First-principles data

r²SCAN gives a (1 0 0)-oriented surface of Al₂InSbAs₂ (Imm2) (8.4 Å thin film) an ionization energy of 5.16 eV.
rVV10 gives the (101) surface of LaFe2Si2 (I4/mmm) (15.0 Å film) (remark: doubtful) a computed band gap of 0.00 eV.
r²SCAN predicts that a (0 1 0)-oriented surface of Sc₂Se₃ (Pnma) (7.6 Å thin film) has an ionization energy of 6.47 eV.
PBE predicts that selenium replacing sulfur (site 5 of 5) in Be₂Cd₃S₅ (Cm) (substitution level 1/15) has a computed widest gap near the Fermi level of 1.418 eV and a computed gap between filled and empty levels of 1.418 eV.
PBEsol gives Bi₂O₂S (I4/mmm) a lattice constant a of 3.816 Å, a lattice constant c of 11.90 Å, a density of 9.239 g/cm³, a mean distance to the nearest neighbour of 2.477 Å and a shortest distance between two atoms of 2.300 Å.
PBEsol predicts that Rb₃CsH₄ (Pm3̄m) has a mean electronic relative permittivity of 3.044, a long-wavelength refractive index (mean over directions) of 1.745 and a birefringence (extraordinary less ordinary index) of 0.000.
r²SCAN predicts that the (10-10) surface of TiCrAlC (P-3m1) (12.8 Å film) (remark: doubtful: it includes the strain energy of another functional's geometry) has a surface energy of 2.93 J/m².
PET-OMat-S (machine-learned potential) gives Ni₆PGaSn (P6̄) a volume of 12.5 Å³ per atom.
r2SCAN+rVV10 predicts that Au₃AgCs₄O₄ (Fmm2) has a bulk modulus of 29 GPa.
LDA predicts that a (0 1 0)-oriented surface of Sc₂YLaO₆ (Cm) (5.1 Å thin film) has a mean distance to the nearest neighbour of 2.021 Å, a distance between the film's outermost nuclei of 4.013 Å and a shortest distance between two atoms of 1.842 Å.
LDA predicts that a (1 0 0)-oriented surface of HgCdS₂ (Pmn2₁) (4.2 Å thin film) has an electron affinity of 4.14 eV.
r²SCAN predicts that a (1 0 0)-oriented surface of AlGa₂P₃ (I4̄m2) (5.8 Å thin film) has an electron affinity of 5.08 eV.
PBE predicts that a (112̄0)-oriented surface of ZnMgSe₂ (R3m) (12.4 Å thin film) has an electron affinity of 3.88 eV.
PBEsol gives the (010) surface of TiVSi4 (Amm2) (5.2 Å film) a density of states within about 0.2 eV of the Fermi level of 0.729 states/eV per atom.
PET-OMat-S (machine-learned potential) predicts that a neutral nickel antisite on the cobalt site in NiPtCo₂ (Pmmm) (32-atom cell, chemical potentials of the pure elements) has a formation energy of -0.01 eV.
MACE-MPA-0 (machine-learned potential) gives WZrSi (Ima2) a lowest optical phonon at the zone centre (negative if imaginary) of 75.82 cm⁻¹.
PBEsol+D3(BJ) gives the (10-10) surface of wurtzite ZnSe (P63mc) (7.0 Å film) an electron affinity of 3.87 eV. In experiments on ZnSe (F-43m), the electron affinity is 4.09 eV (300 K).
r²SCAN gives nitrogen replacing oxygen (site 2 of 3) in HgZn₂Mg₃O₆ (C2) (substitution level 1/18) a computed gap between filled and empty levels of 0.780 eV.
PBE gives GaReBe₄ (F4̄3m) a density of states within about 0.4 eV of the Fermi level of 0.462 states/eV per atom.
r2SCAN+D3(BJ) gives a two-dimensional crystal of portlandite (CaH₂O₂) (3-layer slab) an ionization energy of 5.09 eV.
PBE predicts that a (1 0 0)-oriented surface of NbTiO₄ (I4̄m2) (5.9 Å thin film) has a density of states within about 0.2 eV of the Fermi level of 0.317 states/eV per atom, a spin polarisation near the Fermi level of 25.87 % and a largest spin moment on one atom of 0.168 μB.
PBEsol predicts that a neutral vacant nitrogen site (next to 2 Al, 3 In and 1 Sc) in AlIn₃Sc₂N₆ (Pm) (24-atom cell, chemical potentials of the pure elements) has a formation energy of 2.49 eV.
PBE+D3(BJ) predicts that a two-dimensional crystal of 3R-TaSe₂ (R3m) (layer count 1) has a mean distance to the nearest neighbour of 2.602 Å, a height between the outermost atoms of 3.364 Å and a lattice constant a of 3.438 Å.
r²SCAN gives selenium replacing chlorine in antiperovskite Na₃OCl (substitution level 1/8) a computed widest gap near the Fermi level of 2.747 eV and a computed gap between filled and empty levels of 0.000 eV.